First-principles data

At the PET-MAD-S 1.6 (machine-learned potential) level, CdSnS2 (P63mc) shows a C$_{44}$ of 6.88 GPa, a Poisson's ratio (Voigt–Reuss–Hill average) of 0.372, a polycrystalline longitudinal elastic wave velocity v$_l$ of 3.135 km/s, a polycrystalline transverse sound velocity of 1.417 km/s and a θ$_D$^el of 159.5 K.
At the PET-OMat-S (machine-learned potential) level, CsRb$_2$Ag$_3$P$_2$ (R-3m, no. 166) shows a C$_{44}$ of 8.15 GPa, a max. Γ phonon freq. (computed cell) of 293.6 cm^-1, a Poisson's ratio (Voigt–Reuss–Hill average) of 0.347, a polycrystalline longitudinal elastic wave velocity v$_l$ of 2.409 km/s, a polycrystalline transverse sound velocity of 1.165 km/s and a θ$_D$^el of 123.9 K.
At the PET-OMat-S (machine-learned potential) level, Ca$_3$Ag$_3$PSb$_2$ (P-62m, no. 189) shows a C$_{44}$ of 30.72 GPa, a Poisson's ratio (Voigt–Reuss–Hill average) of 0.243, a polycrystalline longitudinal elastic wave velocity v$_l$ of 4.094 km/s, a polycrystalline transverse sound velocity of 2.386 km/s and a θ$_D$^el of 273.9 K.
At the MACE-MPA-0 (machine-learned potential) level, YTi2Ru3 (P4/mmm) shows a C$_{44}$ of 46.32 GPa, a Poisson's ratio (Voigt–Reuss–Hill average) of 0.319, a polycrystalline longitudinal elastic wave velocity v$_l$ of 5.546 km/s, a polycrystalline transverse sound velocity of 2.858 km/s and a θ$_D$^el of 375.4 K.
At the SevenNet-0 (machine-learned potential) level, YCuOSe (P4/nmm) shows a C$_{44}$ of 12.60 GPa, a Poisson's ratio (Voigt–Reuss–Hill average) of 0.366, a polycrystalline longitudinal elastic wave velocity v$_l$ of 4.364 km/s, a polycrystalline transverse sound velocity of 2.004 km/s and a θ$_D$^el of 263.4 K.
At the SevenNet-l3i5 (machine-learned potential) level, Ba2InO4 (I4/mmm) shows a C$_{44}$ of 33.68 GPa, a Poisson's ratio (Voigt–Reuss–Hill average) of 0.308, a polycrystalline longitudinal elastic wave velocity v$_l$ of 4.692 km/s, a polycrystalline transverse sound velocity of 2.469 km/s and a θ$_D$^el of 314.3 K.
According to MACE-MPA-0 (machine-learned potential), Nb2Co3Al (P63/mmc) has a C$_{44}$ of 48.78 GPa, a Poisson's ratio (Voigt–Reuss–Hill average) of 0.339, a polycrystalline longitudinal elastic wave velocity v$_l$ of 6.004 km/s, a polycrystalline transverse sound velocity of 2.961 km/s and a θ$_D$^el of 418.8 K.
At the EAM (force field) level, Ti$_2$Fe (I4/mmm, no. 139) (remark: doubtful: it relaxed to a cell whose proportions differ from the given one's by over 8%) shows a C$_{44}$ of 84.00 GPa, a Poisson's ratio (Voigt–Reuss–Hill average) of 0.357, a polycrystalline longitudinal elastic wave velocity v$_l$ of 5.732 km/s, a polycrystalline transverse sound velocity of 2.699 km/s and a θ$_D$^el of 365.8 K.
At the EAM (force field) level, TiTa$_5$Pt$_2$ (P-4m2, no. 115) shows a C$_{44}$ of 28.12 GPa, a Poisson's ratio (Voigt–Reuss–Hill average) of 0.374, a polycrystalline longitudinal elastic wave velocity v$_l$ of 3.837 km/s, a polycrystalline transverse sound velocity of 1.722 km/s and a θ$_D$^el of 220.7 K.
At the PET-OMat-S (machine-learned potential) level, Sc$_2$Hf$_2$Co$_3$ (R-3m, no. 166) shows a C$_{44}$ of 63.50 GPa, a Poisson's ratio (Voigt–Reuss–Hill average) of 0.316, a polycrystalline longitudinal elastic wave velocity v$_l$ of 4.602 km/s, a polycrystalline transverse sound velocity of 2.385 km/s and a θ$_D$^el of 308.4 K.
According to EAM (force field), Ni$_3$Pt (P6$_3$/mmc, no. 194) has a C$_{44}$ of 55.53 GPa, a Poisson's ratio (Voigt–Reuss–Hill average) of 0.358, a polycrystalline longitudinal elastic wave velocity v$_l$ of 4.618 km/s, a polycrystalline transverse sound velocity of 2.170 km/s and a θ$_D$^el of 322.9 K.
At the SevenNet-l3i5 (machine-learned potential) level, V$_2$CS (R-3m, no. 166) shows a C$_{44}$ of 100.9 GPa, a Poisson's ratio (Voigt–Reuss–Hill average) of 0.337, a polycrystalline longitudinal elastic wave velocity v$_l$ of 7.564 km/s, a polycrystalline transverse sound velocity of 3.755 km/s and a θ$_D$^el of 560.0 K.
According to PET-OMat-S (machine-learned potential), Mg$_4$PdZn$_2$ (R-3m, no. 166) has a C$_{44}$ of 25.03 GPa, a Poisson's ratio (Voigt–Reuss–Hill average) of 0.294, a polycrystalline longitudinal elastic wave velocity v$_l$ of 4.473 km/s, a polycrystalline transverse sound velocity of 2.415 km/s and a θ$_D$^el of 300.8 K.
At the EAM (force field) level, TaW$_2$Mo (P4mm, no. 99) shows a C$_{44}$ of 126.8 GPa, a Poisson's ratio (Voigt–Reuss–Hill average) of 0.300, a polycrystalline longitudinal elastic wave velocity v$_l$ of 5.061 km/s, a polycrystalline transverse sound velocity of 2.707 km/s and a θ$_D$^el of 355.2 K.
At the MACE-MPA-0 (machine-learned potential) level, PdNi$_5$ (P-6m2, no. 187) shows a C$_{44}$ of 65.32 GPa, a Poisson's ratio (Voigt–Reuss–Hill average) of 0.326, a polycrystalline longitudinal elastic wave velocity v$_l$ of 5.667 km/s, a polycrystalline transverse sound velocity of 2.882 km/s and a θ$_D$^el of 422.0 K.
According to PET-OMat-S (machine-learned potential), SnGe3S6SeTe (R3m) has a C$_{44}$ of 23.15 GPa, a max. Γ phonon freq. (computed cell) of 309.6 cm^-1, a mixing enthalpy with respect to R3m Sn$_4$S$_6$SeTe and R3m Ge$_4$S$_6$SeTe of 3.867 meV per atom, a Poisson's ratio (Voigt–Reuss–Hill average) of 0.254, a polycrystalline longitudinal elastic wave velocity v$_l$ of 4.212 km/s and a polycrystalline transverse sound velocity of 2.418 km/s.